First-principles data

formula  space group  system  method  remark  energy of substitution [eV]
YB<sub>2</sub>C<sub>2</sub>  I4/mcm  Sr atom occupying an Y lattice site, substitution level 1/8  optB88-vdW  doubtful: it includes the strain energy of another functional's geometry  0.77
niobium boride (Nb<sub>3</sub>B<sub>2</sub>)  P4/mbm  Mg atom occupying a Nb lattice site (12-fold site), substitution level 1/18  PBEsol  -  1.53